Within DFT-r2SCAN, the recoil ejection of AlO from the surface of clean Al(111) surface after addition of 3.6 O/nm² (outward-normal kick to the whole AlO group incl. shared ligands, 6 Al-Al, 1 Al-O and 2 O-Al bonds to the surface, Al 0.61 Å below the highest atom, 0.83 nm² cell, 0 K) is found to have an average Bader charge on the bonded Al neighbours prior to recoil of 0.36 e and an average Bader charge on the bonded O neighbours prior to recoil of -1.74 e.